Simulation summary

θ-Al2O3 (C2/m), vacant O site, charge -1, spin 1/2, on the O site with 3 Al at a mean 1.79 Å, about Cs symmetry, nucleus: O with 4 Al at 1.88 to 1.98 Å, 4.4 Å from the atom with the most spin, mean of 2 alike / HSE06 / atomic p spin population ρp (PAW sphere): 0.015 electrons
the reaction SiClN(CH3)2* → N(CH3)2* + SiCl* on Co/Si-terminated CoSi(100) / r2SCAN+rVV10//rev-vdW-DF2 (remark: not checked against measurements; the slab's lower magnetic state isn't used) / reaction energy with each species adsorbed separately: 0.32 eV
wurtzite Al0.67Sc0.33N(0001) capacitor with short-circuited Al(111) electrodes, 8 cation planes thick, ordered alloy with zigzag chains of the rarer cation, fcc Al strained to fit the film, abrupt single-domain model, at the interface that the polarization points toward / r2SCAN+rVV10 (remark: not checked against measurements; an electrode reconstructed) / area density of Al···Al contacts spanning the film–electrode interface: 3.6 per nm² / shortest interatomic distance between aluminum in the film and aluminum in the electrode: 2.72 Å / average aluminum–aluminum contact distance between the film and the electrode: 2.72 Å / areal number density of film Sc to electrode Al contacts: 10.9 per nm² / shortest Sc(film)–Al(electrode) distance: 3.05 Å / average Sc–Al contact length (Sc in the film, Al in the electrode): 3.12 Å
cubic OsAl (Pm-3m), H bound to the Al vacancy, H coordinated by 1 Os and 3 Al, one Os atom displaced from its own site onto the Al sublattice / r2SCAN (remark: rough, from a coarse k-mesh) / trace of the relaxation volume tensor: 0.3 Å³
Sn-doped CaTiO3 perovskite (7 Sn replacing Ti per 8 f.u.), single quasirandom atomic arrangement, relaxed to σij = 0 / HSE06 on r2SCAN+rVV10 geometries (remark: not checked against measurements) / total energy relative to the perovskite end members (0.125 CaTiO3 + 0.875 CaSnO3): 23.2 meV per formula unit
Si dangling bond (backed by two Si and one O) near the interface of SiO2 on Si(001) (model 3), 0.7 Å into the Si from interface 2, total charge +1, reaction: Si-H + H on an anion → bare Si + H2 / r2SCAN (remark: one path at one site in one model; the H2 is bound to the site; only H's modes are counted; the same calculation in HSE06 missed its lab check) / vibrational zero-point term in the forward activation barrier for ¹H: -0.100 eV / zero-point energy of the transition state minus that of the reactant state, with deuterium: -0.071 eV / zero-point contribution to the barrier of the back reaction with hydrogen: -0.013 eV / change in reverse barrier height due to zero-point energy, D case: -0.009 eV / change in reaction energy due to zero-point energy, for hydrogen: -0.087 eV / reaction ZPE change, products minus reactants, with D: -0.062 eV
NiAs-type CuSn (P63/mmc), averaged over orientations, single crystal with fully diffuse surfaces / r2SCAN + a Boltzmann size-effect model (remark: not checked against measurements; its bulk resistivity comes from a calculation that missed its lab check) / 295 K resistivity of a 5 nm-thick film: 14.3 μΩ cm / 295 K resistivity of a 10 nm-thick film: 10.3 μΩ cm / 295 K resistivity of a 20 nm-thick film: 8.11 μΩ cm / 295 K resistivity of a 50 nm-thick film: 6.73 μΩ cm
tmeda adsorbed on Ni/Si-terminated NiSi(111), tmeda: tetramethylethylenediamine / detailed balance with unit sticking on rev-vdW-DF2 (remark: this method missed its lab check on binding energies) / log₁₀ of the desorption rate coefficient in s⁻¹ at 200 °C: 2.2 / log₁₀ of the desorption rate coefficient in s⁻¹ at 300 °C: 5.1 / log₁₀ of the desorption rate coefficient in s⁻¹ at 400 °C: 7.2
pair of neutral Y and Cd atoms in vacuum, lowest-lying state found, classical elastic scattering, repulsive part of the interaction, vs. relative kinetic energy / scalar-relativistic PBE0 (remark: not checked against measurements) / σm at 100 eV: 5.06 Å² / σm at 300 eV: 3.17 Å² / σm at 1000 eV: 1.80 Å² / σm at 3000 eV: 0.954 Å²
CH3NHCH2* → CH3NHCH* + H* on the Si-terminated CoSi2(111) surface / harmonic transition-state theory on RPBE//rev-vdW-DF2 / log10(kf/s⁻¹) at 200 °C: 10.4 / log10(kf/s⁻¹) at 300 °C: 11.0 / log10(kf/s⁻¹) at 400 °C: 11.5 / log₁₀(k_−1/s⁻¹), reverse step, per site with θ = 1 for each reacting adsorbate, T = 300 °C: 11.4
pair of neutral Nb and Mo atoms in vacuum, lowest electronic state found, head-on collision, vs. center-of-mass energy / scalar-relativistic MP2 (remark: not checked against measurements) / minimum approach distance at an energy of 100 eV: 1.107 Å / minimum approach distance at an energy of 300 eV: 0.902 Å / minimum approach distance at an energy of 1000 eV: 0.666 Å / minimum approach distance at an energy of 3000 eV: 0.4728 Å
SiCl3CH3* dissociation to SiCl2CH3* + Cl* on Si-terminated PtSi(011) (cell axes ordered b < a < c) / r2SCAN+rVV10//rev-vdW-DF2 (remark: not checked against measurements) / reaction energy with each species adsorbed separately: -1.64 eV
Si(110), with one H on each top Si atom, etch step (*Si)(*SiH)2SiH + CF2(g) → (*SiH)2SiH-CF2-*Si (CF2 inserting into the Si-Si back bond), 1.25 nm² cell / rev-vdW-DF2//r2SCAN+rVV10 (remark: r2SCAN+rVV10 missed its lab check on barriers) / barrier height ΔE‡ above the adsorbed pre-reaction complex: 1.32 eV / ΔE‡ measured from the separated reactants: 1.17 eV / reverse barrier: 2.36 eV / overall Ea (max. rise from any state to a later state): 1.32 eV
Ru (P63/mmc), interstitial B at the I2 stacking fault on (0001) / PBEsol on r2SCAN geometries (remark: not checked against measurements) / ΔE_seg, most favourable site in the fault, negative values favouring segregation: -1.560 eV
clean TiO2 anatase (101), etch step COF2(g) → COF (on 1 O and 1 Ti) + F (on 1 Ti) (COF2 breaking its C-F bond), 1.16 nm² surface cell / r2SCAN+rVV10 (remark: the saddle covers only a later part of the step; charges from the smooth valence density) / net charge of the gas-derived atoms at the transition state from Bader analysis: -0.15 e
a Ge vacancy near the interface of pseudomorphic Si0.5Ge0.5 on Si(001), 3.5 Å into the Si0.5Ge0.5 from interface 1, at a site bonded to 2 Ge + 2 Si / HSE06 (remark: one site in one model; this method missed its lab check) / Fermi contact coupling of 73Ge at the atom carrying the most spin, charge state -1: -173.0 MHz
bare Cu(111), ordered monolayer of the amine C18H39N (R-NH2 → RNH2*, R = octadecyl), 4.55 molecules per nm², 1 per cell / BEEF-vdW on rev-vdW-DF2 geometries (remark: this kind of calculation missed its lab check; such changes were mostly too negative) / ΔΦ: -2.73 eV
cubic Y4PdGa12 (Im-3m), r2SCAN-relaxed structure / r2SCAN with spin–orbit coupling + Boltzmann transport with a constant mean free path (remark: the same calculation in r2SCAN missed its lab check) / ordinary RH (295 K, B → 0): 8.06 ×10⁻¹⁰ m³/C
gas-phase reaction Ni(dmap)2 + H2 → NiH(dmap) + Hdmap, dmap: 1-dimethylamino-2-propoxo / CCSD(T)//PBE0-D3(BJ) (remark: not checked against measurements; a ground state's spin is unsure) / reaction enthalpy change, ΔH_rxn (298 K): 197.6 kJ mol⁻¹
gaseous V(O)H⁻, quartet, anion of: hydridooxovanadium / ωB97X-D3(BJ) / zero-point energy EZP: 0.170 eV
Ti-substituted Pbca ZrO2 (antipolar orthorhombic), Ti/(all cations) = 6.25%, in-plane cell vectors of the polar phase's (111) plane scaled by +3% biaxial strain, own orientation of lowest energy, one special quasi-random Zr30Ti2O64 cell / r2SCAN+rVV10 / effective number of nearest neighbors of Ti: 5.5 / mean interatomic distance from Ti to its bonded neighbors: 2.028 Å / effective number of nearest neighbors of Zr: 6.7 / mean interatomic distance from Zr to its bonded neighbors: 2.167 Å / effective number of nearest neighbors of O: 3.4 / mean interatomic distance from O to its bonded neighbors: 2.155 Å
[ZrCl(OH)2(H2O)3]⁺ in aqueous solution, S = 0 state in a distorted octahedral environment / B3LYP-D4/C-PCM with no outer waters / bond length r(O-H) at the H bearing the most positive charge: 0.972 Å / zero-point energy correction: 254.7 kJ mol⁻¹ / coordination number of Zr: 6
dimerized (100) face of Si0.5Ge0.5 (2×1 reconstruction, every dimer atom singly H-terminated), (dimethylamino)trimethylsilane adsorbed, 1.22 nm² supercell / HSE06-D3(BJ)//r2SCAN+rVV10 (remark: not checked against measurements; one random arrangement of the alloy) / molecular adsorption energy, E(surface + molecule) − E(surface) − E(molecule): -0.59 eV
a (001) superlattice of rutile TiO2 and ZrO2, 3 and 3 cation planes in turn, stress-free, space group Amm2, the ideal rutile cell's axes a ≤ b, single domain at 0 K and fixed strain / r2SCAN+rVV10 with PBEsol's Born charges and ε∞ (remark: this method missed its lab check; the cell is polar, so this may be a frozen ferroelectric's response; undoped rutile TiO2 comes out much too soft) / min. principal dielectric constant (static): 48.1 / intermediate principal static dielectric constant: 78.5 / highest principal value of the static permittivity tensor: 550